Calculated properties

According to r2SCAN meta-GGA, rhombohedral HgCd4S3Te2 in R3m (+2.25% shear strain between [11-20] and [1-100]) has an energy relative to the unstrained cell of 0.746 meV/atom and a shear stress of 0.386 GPa.
At the PET-OMat-S (machine-learned potential) level, tetragonal Ca10CuAg intermetallic in I4/mmm (+1.2% biaxial strain in the (110) plane) shows an energy relative to the unstrained cell of 1.326 meV/atom and a mean in-plane stress, positive in tension of 0.493 GPa.